Computed values

r²SCAN gives an O atom (bonded to 4 In; 3.66 Å from the defect) at interstitial H (charge +1; as a hydroxyl; nearest metals In at 2.6 Å, Ga at 2.7 Å, In at 2.7 Å, In at 2.8 Å and In at 2.8 Å) in amorphous In-Ga-Zn-O (In:Ga:Zn = 3:1:1) (remark: such values missed their lab check; a learned potential made the glass) an oxygen-17 quadrupolar coupling C_Q of 4.08 MHz and an asymmetry parameter of the nuclear quadrupole interaction of 0.46. PBEsol gives the band of the O-H stretch of OH bonded to Si (2 modes per cell) at the reacting site before the step O-SiMe3* + [AlMe2(OiPr)]2 → O-Al2Me3(OiPr)2* + SiMe4 (earlier: SiMe3(NMe2) binds at O-H and loses NMe2 as HNMe2) on hydroxylated (101) face of α-cristobalite SiO<sub>2</sub> with 4.9 OH nm⁻² present as single silanols (computational cell 1.6 nm² in area) an average bond length for the stretching mode of 0.977 Å. rev-vdW-DF2 gives MoO<sub>2</sub>Cl<sub>2</sub> adsorbed on the clean Ru(10-10) surface (molecularly adsorbed at 1.09 per nm²) (remark: at best metastable, as a reacted form is lower in r2SCAN+rVV10) a shortest interfacial Mo-Ru bond, adsorbate Mo to substrate Ru of 2.55 Å. rev-vdW-DF2//r2SCAN+rVV10 gives the reaction Ga(C2H5)3(g) → Ga(C2H5)2* + C2H5* (dissociative adsorption) at two atoms of one trimer (bare As and bare As) on clean InAs(111)B-(2×2) surface (slab model with a 1.92 nm² lateral cell) (remark: r2SCAN+rVV10 missed its lab check on barriers) a transition-state energy relative to the adsorbed state of 1.29 eV, a ΔE<sub>TS</sub> with reactants at infinite separation as reference of 0.50 eV and an E<sub>a</sub>,overall (largest energy increase from any state to a later one) of 1.29 eV. HSE06 ΔSCF on r2SCAN geometries gives Sc replacing Ga complexed with Zn replacing Ga in wurtzite GaN (P6<sub>3</sub>mc) (charge -1, atom: Zn with 4 N at 2.02 Å, part of the defect) (remark: such values missed their lab check, which had only other elements) a Zn 2p core-level shift with respect to Zn_Ga in the -1 charge state of 0.05 eV. PBE0-D3(BJ)/SMD//B3LYP-D4 predicts that the aqueous cleavage of the Si-O bond of Si(OH)2-O in the ring Si(OH)2O(SiH2O)3 (a cluster model of SiO2) by HF with H3PO4 (3 further explicit waters, etchant at 1 mol/L, its parts already together, associative path) (remark: this method missed its lab check; the change with temperature is unreliable) has a log10(k<sub>Eyring</sub>/s⁻¹) per bond at 80 °C with 1 mol/L pre-associated etchant of 2.1 and a log10(k<sub>Eyring</sub>/s⁻¹) per bond at 160 °C with 1 mol/L pre-associated etchant of 2.0. ωB97M-V//ωB97X-D3(BJ) gives the cation fragmentation SiF<sub>3</sub>(NiPr<sub>2</sub>)⁺ → SiF<sub>3</sub> + rearranged NiPr<sub>2</sub>⁺ in vacuo (remark: not checked against measurements) a ΔE<sub>diss</sub>(0 K) of 0.69 eV. r2SCAN+rVV10 on rev-vdW-DF2 geometries predicts that an ordered monolayer of the alkyne C10H18 (R-C≡CH → RCC* + ½ H2, R = octyl) on pristine (111) facet of Pt (remark: this kind of calculation missed its lab check) has a grafting density giving the lowest per-molecule energy (of 3.75, 4.28 and 5) of 3.75 molecules/nm². ωB97M-V/SMD//B3LYP-D4 with no outer waters predicts that aqueous [NiCl4(H2O)2]⁻ (octahedral, doublet) has a smallest Wiberg bond order among the Ni–Cl bonds of 0.39, a highest nickel–chlorine Wiberg bond order of 0.41 and a WBI for the Ni–O<sub>water</sub> bond of 0.15. HSE06 gives Cd replacing Ga in 3C-GaP (remark: may be too deep; not checked against measurements) an acceptor ionization energy (1−/0) of 0.24 eV and a trap depth E<sub>c</sub> − E<sub>t</sub> (1−/0) of 2.02 eV. When GaP (F-43m) is measured, the defect level above the valence band is 0.102 eV (for Cd, acceptor) and the defect level above the valence band is 96.5 meV (for Cd, acceptor ionization energy). ωB97M-V//r2SCAN+rVV10 gives the reaction O-H* + O-ZnEt* → (O)2Zn* + C2H6 (later ligand exchange; following O-H* + ZnEt2 → O-ZnEt* + C2H6; the grafted Zn is bonded to one O and two OH of the surface) on hydroxylated β-Ga2O3(010), with 5.8 terminal OH and 5.8 bridging OH per nm² (1.37 nm² cell) (remark: r2SCAN+rVV10 missed its lab check on barriers; a higher saddle may lie on the way) an activation barrier of 1.43 eV and a barrier for the back reaction of the adsorbed products of 1.79 eV. HSE06 on r2SCAN geometries gives a Zn atom (bonded to 4 O; 3.46 Å from the defect) at an O vacancy (charge +2; the missing O was bonded to 4 Zn; nearest metals Zn at 2.0 Å, Zn at 2.1 Å, Zn at 2.3 Å, Zn at 2.5 Å and Zn at 3.5 Å) in amorphous indium zinc oxide with an atomic In:Zn ratio of 1:2 (remark: such values missed their lab check; a learned potential made the glass; includes a lasting rearrangement of the glass) a QCC C_Q for Zn-67 of -24.4 MHz.